trigonal Ti6SiC2F6 (P-31m, No. 162) by LDA (remark: doubtful: it includes the strain energy of another functional's geometry) => energy relative to the composition-weighted average of Ti2CF2 and Ti2SiF2 in their P-3m1 forms 152.1 meV per atom